Computed values

Sn2Ag2Ba (No. 12), nonmagnetic calculation by r²SCAN+rVV10 => mass density 7.40 g/cc, cohesive energy 3.55 eV atom⁻¹, total density of states (TDOS) at E_F 0.349 per eV per atom [experiment: Sn2Ag2Ba (ThCr2Si2 type, I4/mmm): density = 7.47 g/cm³ (X-ray density, X-ray diffraction)]
MnAsO4·H2O (No. 15) by r²SCAN+U => maximum local magnetic moment 3.34 μB, volume magnetization μ_0M 0.00 T, energy by which FM order is favored over the best competing order -6 meV per magnetic atom
Ta2Ba3O7 (No. 139) by r2SCAN => V/N 15.1 Å^3/atom
Mo2YSbO9 (No. 15) by r²SCAN+rVV10 => m*_DOS,e 3.32 mₑ, m*_DOS,h 9.96 mₑ, closest approach in energy of the next band to the lowest conduction band in the vicinity of the CBM 0.03 eV, minimum directional electron effective mass 1.89 mₑ, electron effective mass in the heaviest direction 3.71 mₑ, absolute CBM offset between spin channels 0.00 eV